Simulation summary

orthorhombic PdRb$_{2}$TeO$_{5}$ [Imma, #74] | r2SCAN | bulk elastic modulus 93 GPa
Cd2V2O7 [C2/m] | r²SCAN+rVV10 | bulk elastic modulus 96 GPa